DFT results

CsBrCl2 (cesium dichlorobromide) in R-3m
functional: r²SCAN+rVV10
heat of formation: -1.3 eV/atom

Ni2BeSi2 in P3m1
functional: DFT (r2SCAN)
magnetic moment per atom: 0.0 μ_B/atom

IrAs2 (iridium diarsenide) in Pa-3
functional: DFT-PBE
magnetic moment per atom: 0.0 μ_B/atom

cesium silver antimony chloride double perovskite in Fm-3m
functional: the RPA on formation and cohesion (on PBEsol's orbitals)
ΔE_f^RPA: -1.45 eV/atom
cohesive energy in the random-phase approximation: 2.75 eV/atom